Simulation summary

amorphous-phase InGaZnO4, O atom (bonded to 2 In and 1 Ga; to 2 In, 1 Ga and 1 Zn without the defect; 2.59 Å from the defect) at an O vacancy holding one H (charge -1; as H on metal; the missing O was bonded to 1 In, 2 Ga and 1 Zn; nearest metals Zn at 1.8 Å, Ga at 2.2 Å, Ga at 2.4 Å, In at 2.5 Å and Ga at 2.9 Å) | DFT-r2SCAN (remark: such values missed their lab check; a learned potential made the glass; it may ionize in a larger cell; metals trap two of the electrons, and in HSE06 such forms are almost never as stable as charge +1; includes a lasting rearrangement of the glass) | C_Q (e²qQ/h) of ¹⁷O 6.00 MHz | electric-field-gradient (EFG) asymmetry η 0.30